Simulation summary

rhombohedral Bi$_2$FeAlO$_6$ (space group R$\bar{3}$), -2% equibiaxial strain in (0001); PBEsol (remark: doubtful); hole eff. mass (directional harmonic avg.): 3.167 m_e
trigonal MgZn$_2$S$_3$ (space group P3m1); mBJ; hole eff. mass (directional harmonic avg.): 0.795 m_e